| crystal | symmetry | system | method | remark | energy of the highest-frequency phonon mode [meV] |
|---|---|---|---|---|---|
| hcp Ag | P63/mmc | - | DFT (r2SCAN) | - | 20 |
| La5 P4 S1 | #71 | - | DFT (r2SCAN) | - | 35 |
| Sc2Ga2Te | R-3m | - | PBEsol+SOC | - | 34 |
| cubic Laves phase HfW2 | - | - | DFT (r2SCAN) | - | 33 |
| Sn1 Te1 Zr1 | #129 | - | DFT (r2SCAN) | - | 26 |
| alpha-SnSe | Pnma | electrons | PBEsol on HSE06 bands+SOC | - | 23 |
| sulfuric anhydride | #14 | holes in the valence band | PBEsol on HSE06 bands | At their thermal speed the carriers would travel less than 0.5 nm between collisions, so transport in bands, which the calculation assumes, doesn't hold | 188 |
| antiperovskite Y3SnC | - | - | PBEsol+SOC | - | 63 |